- C in Fd-3m, interstitial Li at the 90° Shockley partial, Burgers vector 1/6⟨112⟩, line along ⟨110⟩, glide plane (111), core structure: glide set, with the double-period reconstruction, one defect per 10.1 Å of line: r2SCAN meta-GGA (remark: this method missed its lab check in Si) E_b to the dislocation (q = +1, E_b > 0 attractive) 2.44 eV